Simulation summary

DFT-LDA run on CdZn4Se5(100) slab [I-4m2], 4.1 Å film finished: ionization energy = 5.81 eV
DFT-LDA run on Ge7C [P3m1] finished: density of states within about 0.4 eV of the Fermi level = 0.126 states/eV per atom
r²SCAN run on LiZn [Cmmm] finished: density of states within about 0.4 eV of the Fermi level = 0.287 states/eV per atom
GGA-PBE run on AlCu, film, in (10-10) orientation,, about 7 Å thick ({211} on the underlying cubic axes) finished: work function = 4.25 eV
PET-OMAD-S (machine-learned potential) run on PtSeTe(11-20) slab [P-3m1], 5.9 Å film finished: surface energy = 0.81 J/m2
GGA-PBEsol run on CoPt3Al6 [P3m1] finished: lattice constant a = 4.139 Å, lattice constant c = 10.27 Å
GGA-PBE run on Hf2ZrTiO8 [I-4], neutral interstitial H, 24-atom cell, from the pure elements (remark: doubtful) finished: defect formation energy = 2.12 eV
GGA-PBEsol run on wurtzite indium monophosphide(10-10) slab [P6_3mc], 3.6 Å film finished: ionization energy = 5.30 eV; vs lab value: InP (phase not stated): ionisation energy 5.69 eV (photothreshold)
r²SCAN run on A15 niobium-three-tin [Pm-3n], Sn-site As, 1 in 8 finished: density of states within about 0.4 eV of the Fermi level = 1.034 states/eV per atom
DFT-LDA run on Li2AgSn [Fm-3m], Sn-site Cd, 1 in 8 finished: density of states within about 0.4 eV of the Fermi level = 0.255 states/eV per atom
WC run on Sc2CS(11-20) slab [P3m1], 5.7 Å film finished: ionization energy = 3.53 eV
PW91 run on VFe2Co(110) slab [P4/mmm], 8.1 Å film (remark: doubtful) finished: density of states within about 0.2 eV of the Fermi level = 0.974 states/eV per atom, spin polarisation near the Fermi level = -54.91 %, largest spin moment on one atom = 2.275 μB
r²SCAN run on Ti2SiGe [P2/m], Ge-site Sb, under +1.5% of biaxial strain in the (001) plane (on the ordered crystal's own axes), 1 in 6 (remark: doubtful: it includes the strain energy of another functional's geometry) finished: substitution energy = 0.63 eV
rev-vdW-DF2 run on Sc2GaN3 [P-3m1], Sc-site In, 1 in 8 (remark: doubtful: the cell isn't fully relaxed) finished: calculated widest gap near the Fermi level = 1.156 eV, calculated gap between filled and empty levels = 1.156 eV
PET-MAD-S 1.6 (machine-learned potential) run on Cs2In2Br3F3 [R3m] finished: volume = 28.7 Å³/atom
MEAM (force field) run on palladium(110) slab [Fm-3m], 5.5 Å film finished: surface energy = 1.73 J/m2; vs lab value: Pd (fcc, Fm-3m): mean surface energy 2.1 J/m²
PET-MAD-S 1.6 (machine-learned potential) run on In5P3Sb2 [Cm] finished: energy of formation = -0.28 eV/atom
GGA-PBEsol run on SnSi5(11-20) slab [P3m1], 6.0 Å film, hydrogen-capped finished: surface energy relative to the bulk and H2 molecules = 0.124 J/m²
GGA-PBEsol run on Ti3VO8 [C2/m], neutral O vacancy (site 1 of 3), 36-atom cell finished: mean outward shift of the defect site's first shell of neighbours = 0.231 Å, largest shift of a host atom = 0.292 Å
GGA-PBEsol run on NaCl-type scandium monobismuthide(001) slab, 11.9 Å film finished: surface energy = 0.57 J/m2
optB86b-vdW run on Pb5Se4Te [C2/m] (remark: doubtful) finished: hole mass (harmonic mean over directions) = 0.105 m_e
rev-vdW-DF2 run on WMoTe4 [P-6m2], Mo-site Al, 1 in 4 (remark: doubtful: the moment doesn't fit the electron count, so bands are partly filled on this k-mesh) finished: net spin moment of the cell = 0.825 μB, largest spin moment on one atom = 0.184 μB
RPBE run on TaSi2 [I4/mmm], (001) surface, 12.2 Å film finished: work function = 4.10 eV; vs lab value: TaSi2 (P6222): work function 4.71 eV (298 K)
GGA-PBE run on wurtzite aluminium nitride(10-10) slab [P6_3mc], 8.1 Å film finished: ionization energy = 5.62 eV; vs lab value: AlN (P63mc): ionisation energy 9.5 eV (air-exposed epitaxial film, unchanged after sputter and anneal, synchrotron ARUPS)